Simulation summary

bare monoclinic ZrO2(-111), ordered monolayer of the carboxylic acid C13H23F3O2 (R-COOH → RCOO* + H*, R = 12,12,12-trifluorododecyl, H* on a surface anion), 2.25 molecules per nm², 1 per cell
functional: BEEF-vdW on rev-vdW-DF2 geometries
remark: not checked against measurements
ΔE<sub>rxn</sub> per molecule (vs uncoated surface + gas, negative if favourable): -2.79 eV

pristine Ni(111), ordered monolayer of the alkyne C14H26 (R-C≡CH → RCC* + ½ H2, R = dodecyl), Γ = 3.85 molecules nm⁻², 1/cell
functional: optB88-vdW on rev-vdW-DF2 geometries
remark: not checked against measurements
ΔE<sub>rxn</sub> per molecule (vs uncoated surface + gas, negative if favourable): -3.09 eV

bare ZnO(10-10) in the wurtzite structure, ordered monolayer of the carboxylic acid C12H24O2 (R-COOH → RCOO* + H*, R = undecyl, H* on a surface anion), Γ = 2.98 molecules nm⁻², 1/cell
functional: rev-vdW-DF2
remark: not checked against measurements
ΔE<sub>rxn</sub> per molecule (vs uncoated surface + gas, negative if favourable): -3.12 eV
grafting energy per unit area from the vapour onto the ungrafted surface (negative = favourable): -9.3 eV/nm²

pristine Rh(111), ordered monolayer of the phosphonic acid C12H11O3P (R-PO(OH)2 → RPO3H* + ½ H2, R = biphenyl-4-yl), Γ = 3.22 molecules nm⁻², 1/cell
functional: BEEF-vdW on rev-vdW-DF2 geometries
remark: not checked against measurements
ΔE<sub>rxn</sub> per molecule (vs uncoated surface + gas, negative if favourable): -1.56 eV
work function of the bare surface: 5.37 eV

bare ZrN(100), ordered monolayer of the carboxylic acid C11H5F17O2 (R-COOH → RCOO* + ½ H2, R = 1H,1H,2H,2H-perfluorodecyl), 3.18 molecules per nm², 2 per cell
functional: BEEF-vdW on rev-vdW-DF2 geometries
remark: not checked against measurements
ΔE<sub>rxn</sub> per molecule (vs uncoated surface + gas, negative if favourable): -3.59 eV
work function of the bare surface: 2.70 eV

bare (101) surface of anatase TiO<sub>2</sub>, ordered monolayer of the thiol C7H8S (R-SH → RS* + H*, R = benzyl, H* on a surface anion), Γ = 5.17 molecules nm⁻², 2/cell
functional: r²SCAN+rVV10 on rev-vdW-DF2 geometries
remark: not checked against measurements; protons moved, so the layer isn't quite the equation's product
ΔE<sub>rxn</sub> per molecule (vs uncoated surface + gas, negative if favourable): -1.10 eV

pristine Ir(111), ordered monolayer of the sulfonic acid C12H26O3S (R-SO3H → RSO3* + ½ H2, R = dodecyl), Γ = 5.24 molecules nm⁻², 1/cell
functional: rev-vdW-DF2
remark: not checked against measurements; a thicker slab probably binds a little more strongly
ΔE<sub>rxn</sub> per molecule (vs uncoated surface + gas, negative if favourable): -1.69 eV
grafting energy per unit area from the vapour onto the ungrafted surface (negative = favourable): -8.8 eV/nm²

bare Co(0001), ordered monolayer of the carboxylic acid C13H23F3O2 (R-COOH → RCOO* + ½ H2, R = 12,12,12-trifluorododecyl), 3.81 molecules per nm², 1 per cell
functional: BEEF-vdW on rev-vdW-DF2 geometries
remark: not checked against measurements
ΔE<sub>rxn</sub> per molecule (vs uncoated surface + gas, negative if favourable): -1.53 eV
work function of the bare surface: 5.14 eV

pristine (1-102) face of the α polymorph of Al<sub>2</sub>O<sub>3</sub>, ordered monolayer of the phosphonic acid C10H6F17O3P (R-PO(OH)2 → RPO3H* + H*, R = 1H,1H,2H,2H-perfluorodecyl, H* on a surface anion), Γ = 2.74 molecules nm⁻², 2/cell
functional: BEEF-vdW on rev-vdW-DF2 geometries
remark: not checked against measurements; protons moved, so the layer isn't quite the equation's product
ΔE<sub>rxn</sub> per molecule (vs uncoated surface + gas, negative if favourable): -4.35 eV

clean β-Ga<sub>2</sub>O<sub>3</sub>(010), ordered monolayer of the thiol C4H10S (R-SH → RS* + H*, R = butyl, H* on a surface anion), Γ = 2.91 molecules nm⁻², 2/cell
functional: BEEF-vdW on rev-vdW-DF2 geometries
remark: not checked against measurements; the uncoated surface has a lower, rebuilt form
ΔE<sub>rxn</sub> per molecule (vs uncoated surface + gas, negative if favourable): -2.20 eV

pristine Pt(111), ordered monolayer of the alcohol C4H10O (R-OH → RO* + ½ H2, R = butyl), Γ = 4.28 molecules nm⁻², 2/cell
functional: r²SCAN+rVV10 on rev-vdW-DF2 geometries
remark: not checked against measurements
ΔE<sub>rxn</sub> per molecule (vs uncoated surface + gas, negative if favourable): 0.04 eV
work function of the bare surface: 5.84 eV

Si(111), with one OH on each top Si atom, ordered monolayer of the aminosilane C22H49NSi (O-H* + R-SiMe2(NMe2) → O-SiMe2R* + HNMe2, R = octadecyl), Γ = 2.23 molecules nm⁻², 2/cell
functional: BEEF-vdW on rev-vdW-DF2 geometries
remark: not checked against measurements
ΔE<sub>rxn</sub> per molecule (vs uncoated surface + gas, negative if favourable): -1.72 eV

bare NiAl(110), ordered monolayer of the phosphonic acid C18H39O3P (R-PO(OH)2 → RPO3H* + ½ H2, R = octadecyl), 3.46 molecules per nm², 2 per cell
functional: optB88-vdW on rev-vdW-DF2 geometries
remark: not checked against measurements
ΔE<sub>rxn</sub> per molecule (vs uncoated surface + gas, negative if favourable): -4.40 eV

clean rutile SnO<sub>2</sub>(110), ordered monolayer of the sulfonic acid C12H26O3S (R-SO3H → RSO3* + H*, R = dodecyl, H* on a surface anion), Γ = 4.66 molecules nm⁻², 2/cell
functional: r²SCAN+rVV10 on rev-vdW-DF2 geometries
remark: not checked against measurements; sensitive to the slab's thickness; not every molecule is bonded to the surface
ΔE<sub>rxn</sub> per molecule (vs uncoated surface + gas, negative if favourable): -3.32 eV

pristine Au(111), ordered monolayer of the amine C10H6F17N (R-NH2 → RNH2*, R = 1H,1H,2H,2H-perfluorodecyl), Γ = 3.43 molecules nm⁻², 1/cell
functional: rev-vdW-DF2
remark: not checked against measurements; without the herringbone reconstruction
ΔE<sub>rxn</sub> per molecule (vs uncoated surface + gas, negative if favourable): -1.29 eV
grafting energy per unit area from the vapour onto the ungrafted surface (negative = favourable): -4.4 eV/nm²
work function of the bare surface: 5.47 eV

pristine Nb(110), ordered monolayer of the thiol C6H6S (R-SH → RS* + ½ H2, R = phenyl), Γ = 3.72 molecules nm⁻², 2/cell
functional: r²SCAN+rVV10 on rev-vdW-DF2 geometries
remark: not checked against measurements; a ring has leant over, and binds through its carbons
ΔE<sub>rxn</sub> per molecule (vs uncoated surface + gas, negative if favourable): -3.69 eV

pristine (110) face of RuAl, ordered monolayer of the carboxylic acid C7HF5O2 (R-COOH → RCOO* + ½ H2, R = pentafluorophenyl), Γ = 2.66 molecules nm⁻², 1/cell
functional: rev-vdW-DF2
remark: not checked against measurements; r2SCAN+rVV10's magnetism here may be an artefact
ΔE<sub>rxn</sub> per molecule (vs uncoated surface + gas, negative if favourable): -1.65 eV
grafting energy per unit area from the vapour onto the ungrafted surface (negative = favourable): -4.4 eV/nm²
work function of the bare surface: 4.94 eV

bare Ag(111), ordered monolayer of the alkyne C6H10 (R-C≡CH → RCC* + ½ H2, R = butyl), 3.97 molecules per nm², 2 per cell
functional: rev-vdW-DF2
remark: not checked against measurements
ΔE<sub>rxn</sub> per molecule (vs uncoated surface + gas, negative if favourable): -0.36 eV
grafting energy per unit area from the vapour onto the ungrafted surface (negative = favourable): -1.4 eV/nm²
work function of the bare surface: 4.78 eV

bare rutile GeO2(110), ordered monolayer of the thiol C4H10S (R-SH → RS* + H*, R = butyl, H* on a surface anion), 4.2 molecules per nm², 3 per cell
functional: rev-vdW-DF2
remark: not checked against measurements; sensitive to the slab's thickness; not every molecule is bonded to the surface; protons moved, so the layer isn't quite the equation's product
ΔE<sub>rxn</sub> per molecule (vs uncoated surface + gas, negative if favourable): -1.38 eV
grafting energy per unit area from the vapour onto the ungrafted surface (negative = favourable): -5.8 eV/nm²

pristine (10-10) face of GaN, ordered monolayer of the carboxylic acid C7H6O2 (R-COOH → RCOO* + H*, R = phenyl, H* on a surface anion), Γ = 2.43 molecules nm⁻², 2/cell
functional: optB88-vdW on rev-vdW-DF2 geometries
remark: not checked against measurements
ΔE<sub>rxn</sub> per molecule (vs uncoated surface + gas, negative if favourable): -3.90 eV

pristine W(110), ordered monolayer of the phosphonic acid C11H26NO3P (R-PO(OH)2 → RPO3H* + ½ H2, R = 11-aminoundecyl), Γ = 3.54 molecules nm⁻², 1/cell
functional: rev-vdW-DF2
remark: not checked against measurements
ΔE<sub>rxn</sub> per molecule (vs uncoated surface + gas, negative if favourable): -3.62 eV
grafting energy per unit area from the vapour onto the ungrafted surface (negative = favourable): -12.8 eV/nm²
work function of the bare surface: 5.06 eV

pristine (110) face of RuO<sub>2</sub>, ordered monolayer of the sulfonic acid C4H10O3S (R-SO3H → RSO3* + H*, R = butyl, H* on a surface anion), Γ = 2.55 molecules nm⁻², 1/cell
functional: BEEF-vdW on rev-vdW-DF2 geometries
remark: not checked against measurements; r2SCAN+rVV10's magnetism here may be an artefact; without spin, though the layer may be magnetic
ΔE<sub>rxn</sub> per molecule (vs uncoated surface + gas, negative if favourable): -2.82 eV

pristine Al(111), ordered monolayer of the carboxylic acid C7HF5O2 (R-COOH → RCOO* + ½ H2, R = pentafluorophenyl), Γ = 2.9 molecules nm⁻², 1/cell
functional: rev-vdW-DF2
remark: not checked against measurements; a thicker slab binds a little more weakly
ΔE<sub>rxn</sub> per molecule (vs uncoated surface + gas, negative if favourable): -2.13 eV
grafting energy per unit area from the vapour onto the ungrafted surface (negative = favourable): -6.2 eV/nm²

clean hexagonal La<sub>2</sub>O<sub>3</sub>(0001), ordered monolayer of the carboxylic acid C9H18O2 (R-COOH → RCOO* + H*, R = octyl, H* on a surface anion), Γ = 3.74 molecules nm⁻², 2/cell
functional: rev-vdW-DF2
remark: not checked against measurements; includes a rearrangement of the surface
ΔE<sub>rxn</sub> per molecule (vs uncoated surface + gas, negative if favourable): -2.49 eV
grafting energy per unit area from the vapour onto the ungrafted surface (negative = favourable): -9.3 eV/nm²

bare Ru(0001), ordered monolayer of the sulfonic acid C10H5F17O3S (R-SO3H → RSO3* + ½ H2, R = 1H,1H,2H,2H-perfluorodecyl), 2.27 molecules per nm², 1 per cell
functional: optB88-vdW on rev-vdW-DF2 geometries
remark: not checked against measurements
ΔE<sub>rxn</sub> per molecule (vs uncoated surface + gas, negative if favourable): -2.65 eV

pristine (100) face of TiC, ordered monolayer of the amine C4H11N (R-NH2 → RNH2*, R = butyl), Γ = 5.36 molecules nm⁻², 1/cell
functional: rev-vdW-DF2
remark: not checked against measurements
ΔE<sub>rxn</sub> per molecule (vs uncoated surface + gas, negative if favourable): -1.05 eV
grafting energy per unit area from the vapour onto the ungrafted surface (negative = favourable): -5.6 eV/nm²
work function of the bare surface: 4.69 eV

4H-polytype SiC(0001) with every topmost Si atom bearing one OH, ordered monolayer of the silanetriol C7H10O3Si (O-H* + R-Si(OH)3 → O-Si(OH)2R* + H2O, R = benzyl), Γ = 4.88 molecules nm⁻², 2/cell
functional: rev-vdW-DF2
remark: not checked against measurements; on the hexagonally stacked one of this polytype's two terraces; the silanes aren't cross-linked
ΔE<sub>rxn</sub> per molecule (vs uncoated surface + gas, negative if favourable): -0.01 eV
grafting energy per unit area from the vapour onto the ungrafted surface (negative = favourable): 0.0 eV/nm²

pristine (10-10) face of AlN, ordered monolayer of the phosphonic acid C12H11O3P (R-PO(OH)2 → RPO3H* + H*, R = biphenyl-4-yl, H* on a surface anion), Γ = 4.32 molecules nm⁻², 2/cell
functional: BEEF-vdW on rev-vdW-DF2 geometries
remark: not checked against measurements; protons moved, so the layer isn't quite the equation's product; the molecules pull a cation off the surface, and may etch it
ΔE<sub>rxn</sub> per molecule (vs uncoated surface + gas, negative if favourable): -5.65 eV

pristine Cu(100), ordered monolayer of the carboxylic acid C7HF5O2 (R-COOH → RCOO* + ½ H2, R = pentafluorophenyl), Γ = 3.94 molecules nm⁻², 2/cell
functional: optB88-vdW on rev-vdW-DF2 geometries
remark: not checked against measurements
ΔE<sub>rxn</sub> per molecule (vs uncoated surface + gas, negative if favourable): -1.70 eV

bare MgO(100), ordered monolayer of the phosphonic acid C6H7O3P (R-PO(OH)2 → RPO3H* + H*, R = phenyl, H* on a surface anion), 3.79 molecules per nm², 2 per cell
functional: BEEF-vdW on rev-vdW-DF2 geometries
remark: not checked against measurements; protons moved, so the layer isn't quite the equation's product; the molecules pull a cation off the surface, and may etch it
ΔE<sub>rxn</sub> per molecule (vs uncoated surface + gas, negative if favourable): -2.51 eV

bare WC(0001), ending in W, ordered monolayer of the thiol C8H18S (R-SH → RS* + ½ H2, R = octyl), Γ = 4.55 molecules nm⁻², 1/cell
functional: rev-vdW-DF2
remark: not checked against measurements
ΔE<sub>rxn</sub> per molecule (vs uncoated surface + gas, negative if favourable): -3.12 eV
grafting energy per unit area from the vapour onto the ungrafted surface (negative = favourable): -14.2 eV/nm²
work function of the bare surface: 5.12 eV

pristine Ta(110), ordered monolayer of the phosphonic acid C6H7O3P (R-PO(OH)2 → RPO3H* + ½ H2, R = phenyl), Γ = 4.35 molecules nm⁻², 2/cell
functional: rev-vdW-DF2
remark: not checked against measurements; a ring has leant over, and binds through its carbons; a proton has passed between the heads, so the equation gives their average form
ΔE<sub>rxn</sub> per molecule (vs uncoated surface + gas, negative if favourable): -3.61 eV
grafting energy per unit area from the vapour onto the ungrafted surface (negative = favourable): -15.7 eV/nm²